Calculated properties

1. SnSi2GeO8 in Pm: revTPSS (remark: doubtful: it includes the strain energy of another functional's geometry) energy of mixing from SnSi3O8 and SnGe3O8 in the P2/m structure 14.70 meV/atom